First-principles data

formula & space group & system & functional & remark & computed band gap [eV] \\
\hline
C$_{3}$Hf$_{5}$Nb & P31m & - & HSE06 & - & 0.0 \\
Ti$_{2}$V$_{4}$W$_{3}$ & P-3m1 & - & HSEsol & - & 0.0 \\
BaPPd & - & (11-20)-oriented slab, ≈8-Å-thick layer with the outermost Ba substituted by La, indices in the ordered crystal's lattice basis & HISS & - & 0.0 \\
Ag$_{2}$Al (010) surface & Cm & 7.3 Å thick film & r2SCAN & - & 0.0 \\
YAlSi & I41md & (110) surface, 7.2 Å film & WC & - & 0.0 \\
AsIrTe (001) surface & P2$_{1}$3 & 9.2 Å thick film & HSE06 & - & 0.6 \\
AlTa$_{3}$ & - & (010)-oriented slab, ≈10-Å-thick layer with the outermost Al substituted by Si, indices in the ordered crystal's lattice basis & HSE12 & - & 0.0 \\
Br$_{6}$Rb$_{2}$Re & Fm-3m & - & HISS & not the ground state & 3.6 \\
vanadium digermanide (100) surface & I4/mmm & 6.5 Å thick film & HSEsol & - & 0.0 \\
Mg$_{2}$TiZr$_{2}$ (110) surface & I4/mmm & 4.3 Å thick film & r2SCAN & - & 0.0 \\
Ba2HgO2Br2 & C2/m & - & HISS+SOC & - & 5.4 \\
Co$_{3}$W & - & (100)-oriented slab, approximately 8 Å in thickness, {0001}-oriented with respect to the parent hexagonal axes & PBEsol+DMFT & - & 0.0 \\